First-principles data

Crystal  Symmetry  Theory  Plasma energy ħω_p [eV]  Square root of the mean-square Fermi velocity [×10⁵ m/s]  Electrical resistivity times electron MFP [×10⁻¹⁶ Ω m²]  ωp,min [eV]  Maximum plasma energy ħω_p [eV]  Resistivity–mean free path product along the best axis [×10⁻¹⁶ Ω m²]
ordered Mg1.5Zn0.5Sn  Ibam, #72  r2SCAN  4.26  7.54  21.8  3.45  5.12  16.2
TiVCo  Cmcm  r2SCAN  3.89  3.22  11.7  2.83  4.50  8.65
In2PdMg3La3  P-62m, #189  r2SCAN  2.51  2.86  25.5  2.45  2.61  24.4
Cu10Ni2Y  Fmmm, #69  r2SCAN  4.48  4.59  12.2  4.09  4.89  10.5
PtSe4  P21/c, #14  r2SCAN+rVV10  1.61  3.35  66.3  1.39  1.71  59.5
Sr2Rh3Sn5  Ibam  r2SCAN  2.43  3.02  27.4  2.02  2.68  22.3
BaMoRuP2  I-4m2  r2SCAN  3.20  3.71  19.0  0.79  3.88  13.0
Co2Na5S5  I4mm, #107  r2SCAN  1.29  2.78  82.6  0.19  2.22  28.1